Calculated properties

With r2SCAN meta-GGA, we obtain for the non-dissociated screw dislocation in cubic indium arsenide (InAs) (F$\bar{4}$3m) (Burgers vector 1/2⟨110⟩, line along ⟨110⟩, core structure: shuffle set, in the middle of a six-membered ring, dipole array with cores 21 Å apart) (remark: not checked against measurements; the cell has little or no gap, so it may not be converged) a shortest In-As bond (at the core) of 2.59 Å and a longest In-As bond (at the core) of 2.86 Å.